First-principles data

| Formula | Space group | Case | Theory | Remark | Result |
|---|---|---|---|---|---|
| clean molybdenum (110) surface | - | reaction Mo(CO)6 → Mo(CO)5* + CO* at a full inhibitor layer of 1-octanethiol (bound by OctSH → C8H17S* + ½ H2; 5.9 per nm²), 1.54 nm² supercell | rev-vdW-DF2//r2SCAN+rVV10 | not checked against measurements; the inhibitors move aside, over an unknown barrier; the top may be a constrained point on the way into the layer | saddle-point energy relative to the isolated reactants 6.40 eV; inhibitor-induced shift in transition-state energy (inhibited minus uninhibited surface, each at its best site) 11.02 eV |
| amorphous InGaZnO₄ | - | Ga atom (bonded to 4 O at 1.80 to 1.91 Å), defect-free, melt-quenched sample 2 | LAK on r2SCAN geometries | such values missed their lab check; a learned potential made the glass | ⁷¹Ga C_Q 28.0 MHz |
| Zr₃Si | P4₂/n, No. 86 | - | r2SCAN+rVV10//rev-vdW-DF2 | - | harmonic formation enthalpy at 298 K -0.619 eV atom⁻¹ |
| amorphous Si₃N₄ with 4.3×10¹⁴ cm⁻² NH₂ and 4.3×10¹⁴ cm⁻² NH | - | reaction Mo(cht)(CO)3 → Mo(cht)(CO)2* + CO (Mo(cht)(CO)3 = tricarbonyl(cycloheptatriene)molybdenum) at a full inhibitor layer of acetylacetone (enol) (bound by Hacac + NH2* → C5H7O2* + NH3; 3.4 per nm²), 10 Pa gas pressure, 1.16 nm² cell | transition-state theory on ωB97M-V//r2SCAN+rVV10 | not checked against measurements; from a constrained structure, not a true saddle; its edge-sharing tetrahedra may be unusually reactive; one patch of a glass that a learned potential made; the slab has a lower form; with estimated vibrations | base-10 logarithm of the unimolecular rate constant from the adsorbed state in s⁻¹ at 250 °C -47.2 |